First-principles data

Task: estimate the r²SCAN+rVV10 result for a substitutional Te impurity at the vanadium site in orthorhombic trizinc divanadate (Cmce, No. 64) (1 out of 4).
Answer: theoretical gap between filled and empty levels 0.721 eV

Task: estimate the r²SCAN+SOC result for a substitutional Fe impurity at the Se site (site 1 of 2) in epsilon-indium(II) selenide (P-6m2, No. 187) (25% Fe-doped) (remark: doubtful: the moment doesn't fit the electron count, so bands are partly filled on this k-mesh).
Answer: theoretical gap between filled and empty levels 0.000 eV

Task: estimate the DD-r²SCANH result for the neutral Sc self-interstitial in orthorhombic Al1 Ga1 N3 Sc1 (Cmc21, No. 36) (periodic cell with 24 atoms).
Answer: theoretical gap between filled and empty levels 1.332 eV, net spin moment of the cell 1 μB and largest spin moment on one atom 0.062 μB

Task: estimate the SOGGA result for a substitutional Se impurity at the As site (site 4 of 8) in monoclinic Al3 As8 Ga2 In3 (Cm, No. 8) (1 out of 24).
Answer: theoretical gap between filled and empty levels 0.000 eV

Task: estimate the hybrid DFT (HSE06) result for a substitutional Ti impurity at the Ta site in triclinic copper(II) tantalate (P-1, No. 2) (1 out of 8) (remark: not the ground state).
Answer: theoretical gap between filled and empty levels 1.953 eV, net spin moment of the cell 3 μB and largest spin moment on one atom 0.777 μB

Task: estimate the hybrid DFT (HSE06) result for the neutral Hf vacancy in a sheet of hafnium triselenide (periodic cell with 32 atoms).
Answer: theoretical gap between filled and empty levels 0.000 eV

Task: estimate the hybrid DFT (HSE06) result for a substitutional Pb impurity at the Nb site in orthorhombic barium metaniobate (Pbam, No. 55) (1 out of 8) (remark: doubtful: the run may have ended in a false, metastable or unconverged electronic or spin state).
Answer: theoretical gap between filled and empty levels 0.000 eV

Task: estimate the DFT (r2SCAN) result for triclinic Cs1 Mn1 Te2 (P-1, No. 2).
Answer: theoretical gap between filled and empty levels 0.090 eV

Task: estimate the AM05 result for a substitutional C impurity at the N site (next to 2 Sc and 4 Y) in monoclinic In1 N6 Sc2 Y3 (P2/m, No. 10) (1 out of 12).
Answer: theoretical gap between filled and empty levels 0.000 eV

Q: What does DFT-PBEsol give for a neutral S vacancy (site 2 of 5) in Hg2Zn6S5Se3 (R3m) (48-atom cell)?
A: The theoretical gap between filled and empty levels is 0.056 eV.

Q: What does hybrid DFT (HSE06) give for a substitutional H impurity at the Ge site (site 3 of 3) in rhombohedral Ge3 Si8 Sn3 (R3m, No. 160) (1 out of 9)?
A: The theoretical gap between filled and empty levels is 0.000 eV.

Task: estimate the HSE06+D3(BJ) result for neutral C on the N site in orthorhombic C3 N1 (Cmmm, No. 65) (periodic cell with 32 atoms).
Answer: theoretical gap between filled and empty levels 0.000 eV